formula & space group & case & method & result \\
\hline
tetragonal CoNi$_{2}$Ga$_{3}$ & P4/mmm & (110) face, thickness t = 8.0 Å & r2SCAN & E$_{surf}$ 1.38 J/m² \\
tetragonal FeCo$_{2}$Pt & I$\bar{4}$m2 & - & PET-OMat-S (machine-learned potential) & E$_{f}$ -0.09 eV atom⁻¹ \\